Calculated properties

Formula  Symmetry  Method  Result
orthorhombic Ag2AcBSe4  I222  r2SCAN  absolute value of the nuclear quadrupole coupling constant of boron 0.223 MHz; highest-frequency B NQR line 0.115 MHz; Vzz(Se) 19.3 ×10²¹ V/m²; quadrupole asymmetry parameter for selenium 0.70
rhombohedral Al3KCs2F12  R-3m  r2SCAN  absolute value of the nuclear quadrupole coupling constant of potassium 1.34 MHz; highest-frequency K NQR line 0.668 MHz; Vzz(Al) -3.04 ×10²¹ V/m²; quadrupole asymmetry parameter for aluminum 0.07; absolute value of the nuclear quadrupole coupling constant of aluminum 10.8 MHz; highest-frequency Al NQR line 3.23 MHz